DFT results

indium phosphide InP [F-43m], Si_P at the P core of the 30° Shockley partial dislocation, Burgers vector 1/6⟨112⟩, line along ⟨110⟩, glide plane (111), core structure: glide set, with its core atoms paired along the line, one defect per 16.7 Å of line by r2SCAN => nearest-neighbour distance of Si in the bulk, charge state -1 2.53 Å, Löwdin partial charge of Si in the bulk for the -1 charge state -0.29 e
gallium arsenide GaAs [F-43m], Si substituting for Ga at the As-core vacancy-type Frank partial dislocation, Burgers vector 1/3⟨111⟩, line along ⟨110⟩, fault plane (111), lowest core structure found, one defect per 16.0 Å of line by r2SCAN => nearest-neighbour distance of Si in the bulk, charge state +1 2.40 Å, Löwdin partial charge of Si in the bulk for the +1 charge state 0.38 e